low-density amorphous InGaZnO4 (4.75 g/cm³), In atom (bonded to 5 O at 2.09 to 2.12 Å), pristine structure from quench run 8
functional: HSE06 on r²SCAN geometries
remark: such values missed their lab check, which had only other elements; a learned potential made the glass
¹¹⁵In quadrupolar coupling constant C_Q: 253 MHz

amorphous In2O3, In atom (bonded to 5 O; to 4 O without the defect; 3.46 Å from the defect) at interstitial H (charge +1; as a hydroxyl; nearest metals In at 2.7 Å, In at 2.8 Å, In at 3.1 Å, In at 3.2 Å and In at 3.2 Å)
functional: HSE06 on r²SCAN geometries
remark: such values missed their lab check, which had only other elements; a learned potential made the glass; includes a lasting rearrangement of the glass; the sign means little, as η is near 1
¹¹⁵In quadrupolar coupling constant C_Q: -275 MHz

amorphous phase of In-Ga-Zn-O with 2:1:1 cation stoichiometry, In atom (bonded to 5 O at 2.09 to 2.28 Å), pristine structure from quench run 4
functional: HSE06 on r²SCAN geometries
remark: such values missed their lab check, which had only other elements; a learned potential made the glass
¹¹⁵In quadrupolar coupling constant C_Q: 220 MHz

amorphous In-Ga-Zn oxide (In:Ga:Zn = 3:1:1), In atom (bonded to 5 O; 3.90 Å from the defect) at interstitial H (charge -1; as H on metal; nearest metals In at 1.8 Å, Ga at 1.9 Å, In at 2.8 Å, In at 3.0 Å and In at 3.2 Å)
functional: DFT (r2SCAN)
remark: such values missed their lab check, which had only other elements; a learned potential made the glass; usually not the lowest form at this charge; the sign means little, as η is near 1
¹¹⁵In quadrupolar coupling constant C_Q: -191 MHz
quadrupole asymmetry parameter η: 0.94